First-principles data

According to optB88-vdW, VRuSi [#107] has a volume of 13 Å3/atom.
At the SevenNet-l3i5 (machine-learned potential) level, InSnSb [#156] shows a B_0 of 29 GPa.